Compound, Space group, Functional, Frequency of the highest polar LO mode [cm-1]
cubic perovskite CsCaF3, Pm-3m, r2SCAN, 454
Mn(AsF6)2, I-42d, r²SCAN+U and HSE06, 778
Cu₃In₂(PO₄)₄, P2₁/c, r²SCAN and HSE06, 1206
BaSrMgSi₂O₇, P2₁, r2SCAN, 1064
SrGaGeH, P3m1, r2SCAN, 1292
SrPdTeO6, P312, r2SCAN, 690
Cs₂CuNbSe₄, Fddd, r²SCAN and r²SCAN+rVV10, 337
iseite (Mn₂Mo₃O₈), -, r²SCAN+U and HSE06, 829
hambergite (Be₂(BO₃)(OH)), -, r2SCAN, 3600
ZnBeS₂, Pna2₁, r2SCAN, 605
Sr₆Co₃FeO₁₂, C2, r²SCAN+U and PBEsol+U, 638
Sr₆GeO₈, Fm3̄m, r2SCAN, 516
Sr2Te3O8, C2/c, r2SCAN, 789
AgAlSe₂, P4̄m2, r²SCAN and r²SCAN+rVV10, 421
ZnMnIn₄S₈, Cm, r²SCAN+rVV10 and PBEsol+U, 392
AgPtF₆, P1̄, r²SCAN and HSE06, 643